Calculated properties

According to phonons alone in r2SCAN, at 300 K, Ti3ON3 (I-43m) has a conduction-electron mean free path at 300 K calculated with r2SCAN plus any correction for spin-orbit interaction of 2.8 nm and an intrinsic (phonon-limited) resistivity ρe-ph at T = 300 K (r²SCAN plus SOC correction, if any) of 140.20 μΩ cm.
At the the Boltzmann equation for a metal (on r2SCAN's electron-phonon coupling, with PBEsol's spin-orbit correction) level, Nb2Ta6Ti (#164) shows a conduction-electron mean free path at 300 K calculated with r2SCAN plus any correction for spin-orbit interaction of 1.7 nm, an intrinsic (phonon-limited) resistivity ρe-ph at T = 300 K (r²SCAN plus SOC correction, if any) of 63.11 μΩ cm, a r2SCAN resistivity of a square wire of width 8 nm at 300 K, including any spin-orbit correction of 68.5 μΩ cm, a Drude relaxation time at 300 K of 3.87 fs, a r2SCAN electrical resistivity anisotropy ratio (max/min, including any SOC correction) of 1.31 and a phonon-limited resistivity at 300 K along the most conductive direction (r2SCAN, with any spin-orbit correction) of 58.15 μΩ cm.
At the the Boltzmann equation for a metal (on r2SCAN's electron-phonon coupling, with PBEsol's spin-orbit correction) level, Re2N (P63/mmc) shows a conduction-electron mean free path at 300 K calculated with r2SCAN plus any correction for spin-orbit interaction of 5.3 nm, an intrinsic (phonon-limited) resistivity ρe-ph at T = 300 K (r²SCAN plus SOC correction, if any) of 24.39 μΩ cm, a r2SCAN resistivity of a square wire of width 8 nm at 300 K, including any spin-orbit correction of 34.1 μΩ cm, a Drude relaxation time at 300 K of 7.32 fs, a r2SCAN electrical resistivity anisotropy ratio (max/min, including any SOC correction) of 1.14 and a phonon-limited resistivity at 300 K along the most conductive direction (r2SCAN, with any spin-orbit correction) of 23.40 μΩ cm.
At the phonons alone in r2SCAN, at 300 K level, LiSc3S4 (Cmmm) shows a conduction-electron mean free path at 300 K calculated with r2SCAN plus any correction for spin-orbit interaction of 5.4 nm and an intrinsic (phonon-limited) resistivity ρe-ph at T = 300 K (r²SCAN plus SOC correction, if any) of 30.53 μΩ cm.
According to phonons alone in r2SCAN, at 300 K, NScTi2 (#65) has a conduction-electron mean free path at 300 K calculated with r2SCAN plus any correction for spin-orbit interaction of 4.0 nm and an intrinsic (phonon-limited) resistivity ρe-ph at T = 300 K (r²SCAN plus SOC correction, if any) of 31.88 μΩ cm.
At the the Boltzmann equation for a metal (on r2SCAN's electron-phonon coupling, with PBEsol's spin-orbit correction) level, La4PbTe3 (#139) shows a conduction-electron mean free path at 300 K calculated with r2SCAN plus any correction for spin-orbit interaction of 7.9 nm, an intrinsic (phonon-limited) resistivity ρe-ph at T = 300 K (r²SCAN plus SOC correction, if any) of 33.46 μΩ cm, a r2SCAN resistivity of a square wire of width 8 nm at 300 K, including any spin-orbit correction of 54.5 μΩ cm, a Drude relaxation time at 300 K (r2SCAN, with any spin-orbit correction) of 13.3 fs, a resistivity anisotropy ρ_max/ρ_min of 1.01 and an electrical resistivity due to phonon scattering at 300 K along the least resistive direction of 33.25 μΩ cm.
At the the Boltzmann equation for a metal (on r2SCAN's electron-phonon coupling, with PBEsol's spin-orbit correction) level, BaSn3Zn (#107) shows a conduction-electron mean free path at 300 K calculated with r2SCAN plus any correction for spin-orbit interaction of 7.2 nm, a resistivity due to electron-phonon scattering at 300 K of 23.21 μΩ cm, a r2SCAN resistivity of a square wire of width 8 nm at 300 K, including any spin-orbit correction of 26.5 μΩ cm, a Drude relaxation time at 300 K (r2SCAN, with any spin-orbit correction) of 6.7 fs, a r2SCAN electrical resistivity anisotropy ratio (max/min, including any SOC correction) of 9.94 and a phonon-limited resistivity at 300 K along the most conductive direction (r2SCAN, with any spin-orbit correction) of 16.25 μΩ cm.
According to phonons alone in r2SCAN, at 300 K, N2OTi6 (#162) has a conduction-electron mean free path at 300 K calculated with r2SCAN plus any correction for spin-orbit interaction of 3.9 nm and an intrinsic (phonon-limited) resistivity ρe-ph at T = 300 K (r²SCAN plus SOC correction, if any) of 50.19 μΩ cm.
At the phonons alone in r2SCAN, at 300 K level, OScV (#129) shows a conduction-electron mean free path at 300 K calculated with r2SCAN plus any correction for spin-orbit interaction of 10.5 nm and a resistivity due to electron-phonon scattering at 300 K of 15.34 μΩ cm.
At the phonons alone in r2SCAN, at 300 K level, Ag3Al4 (#166) shows a conduction-electron mean free path at 300 K calculated with r2SCAN plus any correction for spin-orbit interaction of 16.9 nm and an intrinsic (phonon-limited) resistivity ρe-ph at T = 300 K (r²SCAN plus SOC correction, if any) of 6.83 μΩ cm.
As measured, NiSi2 (Fm-3m) has a resistivity of 50 μΩ cm (approximate value, silicide formed at 750 C). According to phonons alone in r2SCAN, at 300 K, fluorite-type nickel disilicide has a conduction-electron mean free path at 300 K calculated with r2SCAN plus any correction for spin-orbit interaction of 14.0 nm and a resistivity due to electron-phonon scattering at 300 K of 11.69 μΩ cm.
At the phonons alone in r2SCAN, at 300 K level, rocksalt scandium monoselenide (#225) shows a conduction-electron mean free path at 300 K calculated with r2SCAN plus any correction for spin-orbit interaction of 1.8 nm and an intrinsic (phonon-limited) resistivity ρe-ph at T = 300 K (r²SCAN plus SOC correction, if any) of 55.80 μΩ cm.
At the the Boltzmann equation for a metal (on r2SCAN's electron-phonon coupling, with PBEsol's spin-orbit correction) level, Ni2Sb3Te (Pm) shows a conduction-electron mean free path at 300 K calculated with r2SCAN plus any correction for spin-orbit interaction of 12.0 nm, a resistivity due to electron-phonon scattering at 300 K of 15.35 μΩ cm, a r2SCAN resistivity of a square wire of width 8 nm at 300 K, including any spin-orbit correction of 27.3 μΩ cm, a Drude relaxation time at 300 K (r2SCAN, with any spin-orbit correction) of 17.8 fs, a r2SCAN electrical resistivity anisotropy ratio (max/min, including any SOC correction) of 1.29 and a phonon-limited resistivity at 300 K along the most conductive direction (r2SCAN, with any spin-orbit correction) of 13.99 μΩ cm.
At the phonons alone in r2SCAN, at 300 K level, AsNb5Si2 (#140) shows a conduction-electron mean free path at 300 K calculated with r2SCAN plus any correction for spin-orbit interaction of 4.9 nm and an intrinsic (phonon-limited) resistivity ρe-ph at T = 300 K (r²SCAN plus SOC correction, if any) of 26.85 μΩ cm.
According to the Boltzmann equation for a metal (on r2SCAN's electron-phonon coupling, with PBEsol's spin-orbit correction), bcc elemental tantalum has a conduction-electron mean free path at 300 K calculated with r2SCAN plus any correction for spin-orbit interaction of 3.2 nm, an intrinsic (phonon-limited) resistivity ρe-ph at T = 300 K (r²SCAN plus SOC correction, if any) of 14.95 μΩ cm, a r2SCAN resistivity of a square wire of width 8 nm at 300 K, including any spin-orbit correction of 20.6 μΩ cm, a Drude relaxation time at 300 K of 4.34 fs, a r2SCAN electrical resistivity anisotropy ratio (max/min, including any SOC correction) of 1.00 and a phonon-limited resistivity at 300 K along the most conductive direction (r2SCAN, with any spin-orbit correction) of 14.95 μΩ cm.
According to phonons alone in r2SCAN, at 300 K, MgPd2 (#62) has a conduction-electron mean free path at 300 K calculated with r2SCAN plus any correction for spin-orbit interaction of 39.0 nm and a resistivity due to electron-phonon scattering at 300 K of 4.90 μΩ cm.
According to the Boltzmann equation for a metal (on r2SCAN's electron-phonon coupling, with PBEsol's spin-orbit correction), C3HfZr2 (#164) has a conduction-electron mean free path at 300 K calculated with r2SCAN plus any correction for spin-orbit interaction of 24.9 nm, an intrinsic (phonon-limited) resistivity ρe-ph at T = 300 K (r²SCAN plus SOC correction, if any) of 15.91 μΩ cm, a r2SCAN resistivity of a square wire of width 8 nm at 300 K, including any spin-orbit correction of 57.9 μΩ cm, a Drude relaxation time at 300 K (r2SCAN, with any spin-orbit correction) of 29.4 fs, a resistivity anisotropy ρ_max/ρ_min of 1.00 and an electrical resistivity due to phonon scattering at 300 K along the least resistive direction of 15.88 μΩ cm.
At the phonons alone in r2SCAN, at 300 K level, CaSrZn (#129) shows a conduction-electron mean free path at 300 K calculated with r2SCAN plus any correction for spin-orbit interaction of 7.7 nm and a resistivity due to electron-phonon scattering at 300 K of 25.62 μΩ cm.
At the phonons alone in r2SCAN, at 300 K level, CsCl-type RhSc shows a conduction-electron mean free path at 300 K calculated with r2SCAN plus any correction for spin-orbit interaction of 51.0 nm and a resistivity due to electron-phonon scattering at 300 K of 3.64 μΩ cm.
According to phonons alone in r2SCAN, at 300 K, Zr3NbC4 (R-3m) has a conduction-electron mean free path at 300 K calculated with r2SCAN plus any correction for spin-orbit interaction of 4.8 nm and a resistivity due to electron-phonon scattering at 300 K of 36.96 μΩ cm.
At the the Boltzmann equation for a metal (on r2SCAN's electron-phonon coupling, with PBEsol's spin-orbit correction) level, BaPb (#63) shows a conduction-electron mean free path at 300 K calculated with r2SCAN plus any correction for spin-orbit interaction of 10.4 nm, an intrinsic (phonon-limited) resistivity ρe-ph at T = 300 K (r²SCAN plus SOC correction, if any) of 64.68 μΩ cm, a r2SCAN resistivity of a square wire of width 8 nm at 300 K, including any spin-orbit correction of 67.8 μΩ cm, a Drude relaxation time at 300 K (r2SCAN, with any spin-orbit correction) of 20.1 fs, a resistivity anisotropy ρ_max/ρ_min of 6.53 and an electrical resistivity due to phonon scattering at 300 K along the least resistive direction of 39.19 μΩ cm.
At the phonons alone in r2SCAN, at 300 K level, Ba3LaO4 (#12) shows a conduction-electron mean free path at 300 K calculated with r2SCAN plus any correction for spin-orbit interaction of 7.9 nm and a resistivity due to electron-phonon scattering at 300 K of 33.18 μΩ cm.
According to the Boltzmann equation for a metal (on r2SCAN's electron-phonon coupling, with PBEsol's spin-orbit correction), BiSc3Te2 (#71) has a conduction-electron mean free path at 300 K calculated with r2SCAN plus any correction for spin-orbit interaction of 3.7 nm, an intrinsic (phonon-limited) resistivity ρe-ph at T = 300 K (r²SCAN plus SOC correction, if any) of 43.04 μΩ cm, a r2SCAN resistivity of a square wire of width 8 nm at 300 K, including any spin-orbit correction of 50.4 μΩ cm, a Drude relaxation time at 300 K (r2SCAN, with any spin-orbit correction) of 6.8 fs, a resistivity anisotropy ρ_max/ρ_min of 1.14 and an electrical resistivity due to phonon scattering at 300 K along the least resistive direction of 40.65 μΩ cm.
According to phonons alone in r2SCAN, at 300 K, GeNiPd (#129) has a conduction-electron mean free path at 300 K calculated with r2SCAN plus any correction for spin-orbit interaction of 25.4 nm and a resistivity due to electron-phonon scattering at 300 K of 11.63 μΩ cm.
According to the Boltzmann equation for a metal (on r2SCAN's electron-phonon coupling, with PBEsol's spin-orbit correction), ThTl3 (#221) has a conduction-electron mean free path at 300 K calculated with r2SCAN plus any correction for spin-orbit interaction of 5.7 nm, an intrinsic (phonon-limited) resistivity ρe-ph at T = 300 K (r²SCAN plus SOC correction, if any) of 23.44 μΩ cm, a r2SCAN resistivity of a square wire of width 8 nm at 300 K, including any spin-orbit correction of 37.8 μΩ cm, a Drude relaxation time at 300 K of 6.36 fs, a r2SCAN electrical resistivity anisotropy ratio (max/min, including any SOC correction) of 1.00 and a phonon-limited resistivity at 300 K along the most conductive direction (r2SCAN, with any spin-orbit correction) of 23.44 μΩ cm.
At the the Boltzmann equation for a metal (on r2SCAN's electron-phonon coupling, with PBEsol's spin-orbit correction) level, Ti2Ta3Mo4 (P-3m1) shows a conduction-electron mean free path at 300 K calculated with r2SCAN plus any correction for spin-orbit interaction of 3.0 nm, an intrinsic (phonon-limited) resistivity ρe-ph at T = 300 K (r²SCAN plus SOC correction, if any) of 32.22 μΩ cm, a r2SCAN resistivity of a square wire of width 8 nm at 300 K, including any spin-orbit correction of 37.4 μΩ cm, a Drude relaxation time at 300 K of 6.5 fs, a r2SCAN electrical resistivity anisotropy ratio (max/min, including any SOC correction) of 1.16 and a phonon-limited resistivity at 300 K along the most conductive direction (r2SCAN, with any spin-orbit correction) of 29.25 μΩ cm.
According to the Boltzmann equation for a metal (on r2SCAN's electron-phonon coupling, with PBEsol's spin-orbit correction), HfN4Zr3 (#166) has a conduction-electron mean free path at 300 K calculated with r2SCAN plus any correction for spin-orbit interaction of 4.6 nm, an intrinsic (phonon-limited) resistivity ρe-ph at T = 300 K (r²SCAN plus SOC correction, if any) of 17.46 μΩ cm, a r2SCAN resistivity of a square wire of width 8 nm at 300 K, including any spin-orbit correction of 25.6 μΩ cm, a Drude relaxation time at 300 K (r2SCAN, with any spin-orbit correction) of 4.4 fs, a r2SCAN electrical resistivity anisotropy ratio (max/min, including any SOC correction) of 1.14 and a phonon-limited resistivity at 300 K along the most conductive direction (r2SCAN, with any spin-orbit correction) of 16.77 μΩ cm.
At the the Boltzmann equation for a metal (on r2SCAN's electron-phonon coupling, with PBEsol's spin-orbit correction) level, Hf6NiSb2 (#189) shows a conduction-electron mean free path at 300 K calculated with r2SCAN plus any correction for spin-orbit interaction of 4.2 nm, an intrinsic (phonon-limited) resistivity ρe-ph at T = 300 K (r²SCAN plus SOC correction, if any) of 46.20 μΩ cm, a r2SCAN resistivity of a square wire of width 8 nm at 300 K, including any spin-orbit correction of 20.3 μΩ cm, a Drude relaxation time at 300 K of 9.9 fs, a r2SCAN electrical resistivity anisotropy ratio (max/min, including any SOC correction) of 13.29 and a phonon-limited resistivity at 300 K along the most conductive direction (r2SCAN, with any spin-orbit correction) of 17.72 μΩ cm.
According to the Boltzmann equation for a metal (on r2SCAN's electron-phonon coupling, with PBEsol's spin-orbit correction), ReTi2 (#164) has a conduction-electron mean free path at 300 K calculated with r2SCAN plus any correction for spin-orbit interaction of 5.4 nm, an intrinsic (phonon-limited) resistivity ρe-ph at T = 300 K (r²SCAN plus SOC correction, if any) of 23.80 μΩ cm, a r2SCAN resistivity of a square wire of width 8 nm at 300 K, including any spin-orbit correction of 20.1 μΩ cm, a Drude relaxation time at 300 K of 11.2 fs, a r2SCAN electrical resistivity anisotropy ratio (max/min, including any SOC correction) of 2.38 and a phonon-limited resistivity at 300 K along the most conductive direction (r2SCAN, with any spin-orbit correction) of 14.61 μΩ cm.
At the phonons alone in r2SCAN, at 300 K level, SeSiY2 (#63) shows a conduction-electron mean free path at 300 K calculated with r2SCAN plus any correction for spin-orbit interaction of 7.0 nm and a resistivity due to electron-phonon scattering at 300 K of 38.29 μΩ cm.
According to the Boltzmann equation for a metal (on r2SCAN's electron-phonon coupling, with PBEsol's spin-orbit correction), PaNi3 (P63/mmc) has a conduction-electron mean free path at 300 K calculated with r2SCAN plus any correction for spin-orbit interaction of 8.9 nm, a resistivity due to electron-phonon scattering at 300 K of 22.05 μΩ cm, a r2SCAN resistivity of a square wire of width 8 nm at 300 K, including any spin-orbit correction of 31.0 μΩ cm, a Drude relaxation time at 300 K (r2SCAN, with any spin-orbit correction) of 19.1 fs, a r2SCAN electrical resistivity anisotropy ratio (max/min, including any SOC correction) of 3.03 and a phonon-limited resistivity at 300 K along the most conductive direction (r2SCAN, with any spin-orbit correction) of 17.12 μΩ cm.
According to the Boltzmann equation for a metal (on r2SCAN's electron-phonon coupling, with PBEsol's spin-orbit correction), CaPd2Au4 (I4/mmm) has a conduction-electron mean free path at 300 K calculated with r2SCAN plus any correction for spin-orbit interaction of 16.6 nm, an intrinsic (phonon-limited) resistivity ρe-ph at T = 300 K (r²SCAN plus SOC correction, if any) of 13.25 μΩ cm, a r2SCAN resistivity of a square wire of width 8 nm at 300 K, including any spin-orbit correction of 34.2 μΩ cm, a Drude relaxation time at 300 K of 22.2 fs, a r2SCAN electrical resistivity anisotropy ratio (max/min, including any SOC correction) of 1.87 and a phonon-limited resistivity at 300 K along the most conductive direction (r2SCAN, with any spin-orbit correction) of 11.20 μΩ cm.